When the reaction MoO2Cl2 → MoO2Cl* + Cl* on hydroxylated (0001) face of hexagonal wurtzite ZnO with OH in bridging positions at 5.6 groups per nm² (1.08 nm² cell) is calculated with r2SCAN+rVV10 (remark: not checked against measurements; other bonds change too; the polar slab has an unscreened field), the reaction energy (from the separated reactants to the adsorbed products) is -3.61 eV.